| Formula | Space group | Case | Functional | Remark | Result |
|---|---|---|---|---|---|
| cubic RuSn2 | Fm-3m | - | PBEsol with the coupling to phonons | - | Sommerfeld coefficient γ 13.41 mJ/(mol K²) |
| tetragonal BaMgSnS4 | I-4 | - | r²SCAN | - | mean electron effective mass 0.86 electron masses |
| rhombohedral Bi2MnTe4 | R-3m | - | r2SCAN+rVV10 | - | hole mass in the heaviest direction 0.66 mₑ; holes' distance to the next band at their edge 0.30 eV; electrons' least distance to the next band, among the states near their edge 0.22 eV; holes' least distance to the next band, among the states near their edge 0.03 eV |
| delta-LiAlO2 | - | - | r²SCAN | - | theoretical least direct gap 7.32 eV |
| tetragonal Ba2SbI | I41/amd | - | r2SCAN+rVV10 | - | net magnetic moment 0.00 μB per atom |
| hexagonal CsNaAc2O4 | P-6m2 | - | r²SCAN | - | density 6.81 g/cm³; cohesive energy 5.22 eV/atom |
| tetragonal LaCuOS | P4/nmm | temperature: 300, bands: hse06, carriers: holes, doping: 19 | strained cells' levels (r2SCAN, without spin-orbit coupling) | - | holes' deformation potential 2.0 eV |
| CaPd2Cd2 | I4/mmm | - | r²SCAN | - | density 7.35 g/cm³; energy above competing phases 81 meV/atom; cohesive energy 2.96 eV/atom; states at Fermi level 0.33 per eV per atom |
| stannite-type Cu2HgGeS4 | - | - | r²SCAN | without LO-TO splitting | highest zone-center phonon frequency 373 cm⁻¹ |
| monoclinic HfTe3 | C2/m | - | r²SCAN | - | lowest plasma frequency of any direction 1.06 eV; highest plasma frequency of any direction 5.84 eV; root-mean-square Fermi velocity 7.15 10⁵ m/s; resistivity times mean free path 30.1 10⁻¹⁶ Ω m²; resistivity times mean free path, along the best axis 14.2 10⁻¹⁶ Ω m²; resistivity times mean free path, along the worst axis 211.8 10⁻¹⁶ Ω m² |
| elpasolite K2NaFeF6 | - | - | harmonic phonons (r2SCAN+U, with PBE+U's Born charges) | - | lowest optical phonon at Γ (negative if imaginary) by r2SCAN+U -38 cm⁻¹; highest phonon at Γ without the LO shift by r2SCAN+U 549 cm⁻¹; lowest phonon among the waves that double the cell (negative if imaginary) by r2SCAN+U -32 cm⁻¹; most imaginary phonon (negative, or 0 if there is none) by r2SCAN+U -38 cm⁻¹; top of the phonon spectrum by r2SCAN+U 566 cm⁻¹ |
| KRh2As2 | I4/mmm | - | r²SCAN | - | resistivity at 300 K of a square wire 8 nm wide in r2SCAN 32.7 μΩ cm |
| Fe4ZnB4 | Pmmn | - | r²SCAN | - | largest atomic moment 2.08 μB; magnetisation 1.13 T; size of the spin polarisation at Fermi level 39 %; lead of parallel spins over the best other order 6 meV per magnetic atom |
| tetragonal SrMg2Si2 | I4/mmm | - | r²SCAN | - | formation energy -0.38 eV per atom |
| RbAuP | P41212 | - | r2SCAN+rVV10 | - | lowest optical vibration at Γ 19 cm⁻¹; highest vibration at Γ, with the longitudinal shift 376 cm⁻¹ |
| hexagonal Sc6IrTe2 | P-62m | - | GGA-PBEsol | - | volume 21.3 Å³ per atom |